Calculated properties

We ran PBEsol on Ni1 V2 (space group Fmmm, #69) (+1% (010) biaxial strain) and found that its near-Fermi-level density of states (DOS, window half-width ≈ 0.2 eV) is 1.001 states/eV per atom, its mean Fermi speed is 3.363 10⁵ m/s, its ΔE vs. the undeformed cell is 2.299 meV atom⁻¹ and its ⟨σ∥⟩ (tension positive) is 2.857 GPa.